Calculated properties

- reaction Ti(CH3CH(CH3)O)4* + H* → Ti(CH3CH(CH3)O)3* + CH3CH(CH3)OH* on Si-terminated C54-TiSi2(111) precovered with 13.2 H per nm², slab area 1.82 × 10⁻¹⁴ cm² per cell: RPBE//rev-vdW-DF2 (remark: the layer has a lower arrangement that the search missed; the surface itself rearranges; the layer rearranges into a higher form than its reference, and a lower one may exist; the search may have missed a lower arrangement of the layer; may include a further rebuilding of the surface; the clean surface's value is doubtful; the barrier may be too low, as DFT didn't follow the whole path; the clean surface's cell may differ in width; it binds differently on the clean surface) change in transition-state energy from the clean surface, with both energies relative to the gas 0.25 eV
- interstitial of Co within the atomic layer of free-standing single-layer InSe: hybrid DFT (HSE06) (remark: such sites, shapes and spins missed their lab check) μ_spin, net, at charge 0 1 μ_B, d(Co–In) to the nearest neighbour at q = 0 2.65 Å, Bader net charge on cobalt in charge state 0 -0.24 e, d(Co–In) to the nearest neighbour at q = -1 2.55 Å, Bader net charge on cobalt in charge state -1 -0.36 e
- NH2/NH-terminated β-Si3N4(0001) (6.0 NH2/nm², 6.0 NH/nm²), etch step (*N)2SiF2 + H2O(g) + H2O(g) → (*N)SiF2(OH) + *NH + H2O(g) (H2O breaking the Si-N back bond, with a second H2O as the proton's relay; once the site has reacted with 1 HF; the site also has a dative bond to *NH2), simulation box with 1.50 nm² in-plane area: r²SCAN+rVV10 vacuum-aligned HOMO level of the starting slab -4.58 eV, slab LUMO energy vs. vacuum before the reaction step -0.71 eV
- amorphous InZnO_x (In/Zn = 1/2), O atom (neighbours Zn at 1.91 Å (which has 4 O), Zn at 1.93 Å (4 O), In at 2.15 Å (5 O); 3.14 Å from the defect) at an O vacancy (charge +2; the missing O was bonded to 1 In and 3 Zn; nearest metals Zn at 2.5 Å, In at 2.8 Å, Zn at 2.9 Å, Zn at 3.0 Å and Zn at 3.1 Å), broadened by 1 eV, energy scale aligned to the experimental peak of ZnO: r²SCAN with half a core hole (remark: such values missed their lab check; a learned potential made the glass) O K-edge onset energy (σ = 0.25 Mb) 530.78 eV, O K-edge absorption centroid position in the 528–548 eV window 538.73 eV, oxygen K-edge absorption peak energy (1st of 5 peaks) 533.9 eV, O K-edge XAS peak position (peak 2 of 5) 535.7 eV, O K-edge absorption peak energy (3rd of 5 peaks) 537.4 eV, O K-edge XAS peak position (4th of 5 peaks) 539.5 eV
- hydroxylated monoclinic-HfO2(-111) carrying 2.3 terminal and 2.3 bridging OH/nm², after 4.6/nm² substitutions of Cl for OH, one impact of a neutral 25 eV Ar atom, incidence along the surface normal, impact parameter 0.71 Å with respect to Cl at height 1.5 Å and 0.86 Å with respect to Hf at depth 0.8 Å, surface temperature 0 K, depth counted downward from the top host atom: r²SCAN molecular dynamics (remark: one trajectory, not a mean) distance of the incident particle from the nearest target atom 1.2 fs into the simulation 3.69 Å, distance of the incident particle from the nearest target atom 7.1 fs into the simulation 3.06 Å, distance of the incident particle from the nearest target atom 13 fs into the simulation 2.44 Å, distance of the incident particle from the nearest target atom 19 fs into the simulation 1.91 Å, distance of the incident particle from the nearest target atom 24.2 fs into the simulation 1.71 Å, distance of the incident particle from the nearest target atom 27.2 fs into the simulation 1.76 Å
- tetragonal GeO2, N_O-N_O associate, charge -1, C1 symmetry, local vibrational mode: the 2nd highest of 2, mainly a stretch of Ge-N: DFT (r2SCAN) (remark: its lab check passed, but had no case like this; may lie within the host's longitudinal optical band) ¹⁴N → ¹⁵N isotope shift of the harmonic frequency with both defect N atoms substituted -19.5 cm-1, change in harmonic vibrational frequency on ¹⁸O labelling of a neighbouring ¹⁶O atom -7.6 cm-1
- HCOOH on anatase TiO2(101) with a fluorinated surface of 5.2 terminal F and 5.2 bridging F per nm², undissociated, 0.86 molecules/nm²: ωB97M-V//r²SCAN+rVV10 (remark: not checked against measurements) E_slab+ads − E_slab − E_ads,free -0.49 eV
- free-standing (01-11) film of 6 cation layers cut from hexagonal (P-3m1) La2O3, indexing cell 3.9 × 3.9 × 6.1 Å, surface cell 2×1, NH3 coverage per face: 3 per 55 Å²: r²SCAN+rVV10 (remark: not checked against measurements) average bond length in cation layer 1 from the surface (averaged over both surfaces) 2.471 Å, average bond length in cation layer 2 from the surface (averaged over both surfaces) 2.446 Å, average bond length in cation layer 3 from the surface (averaged over both surfaces) 2.448 Å
- the reaction SiH3N(CH3)2* → N(CH3)2* + SiH3* on Ni/Si-terminated NiSi(010) (axes b < a < c): optB88-vdW//rev-vdW-DF2 (remark: the same calculation in rev-vdW-DF2 missed its lab check) forward barrier E_a,fwd, referenced to the adsorbed reactant 0.35 eV, E_TS − E(gas-phase reactant) -1.20 eV
- a-In–Ga–Zn–O with cation ratio In:Ga:Zn = 1:3:2, In atom (bonded to 5 O and 1 H; to 5 O without the defect; 2.10 Å from the defect) at interstitial H (charge -1; as H on metal; nearest metals Ga at 1.8 Å, In at 2.1 Å, Ga at 2.5 Å, Zn at 2.6 Å and Ga at 2.6 Å): DFT (r2SCAN) (remark: not checked against measurements; a learned potential made the glass; usually not the lowest form at this charge; without the cell's charged background, about 0.2 eV higher per unit of positive charge; with the core hole its sign may differ) initial-state indium 1s core-electron binding energy minus its mean value in the film without defects -0.42 eV, initial-state indium 1s core-electron binding energy minus that of the same atom without the defect -0.33 eV
- surface reaction Hf(CH2)(CH3)_ads → Hf(CH3)_ads + CH2_ads at the Hf/N-terminated (100) surface of HfN: optB88-vdW//rev-vdW-DF2 (remark: the same calculation in rev-vdW-DF2 missed its lab check) forward barrier E_a,fwd, referenced to the adsorbed reactant 1.56 eV
- diamond-cubic Ge in Fd-3m, Fe on Ge's site, at the measured lattice, charge -2, spin 2, about D2d symmetry, nucleus: Ge with 4 Ge at 2.44 to 2.46 Å, 3.97 Å from the atom with the most spin, mean of 8 alike: DD-PBE0 on HSE06 geometries (remark: the isotropic part lacks core polarization) ⁷³Ge Fermi contact hyperfine interaction -4.16 MHz, ⁷³Ge dipolar hyperfine constant T (A∥ = a_iso + 2T) -0.26 MHz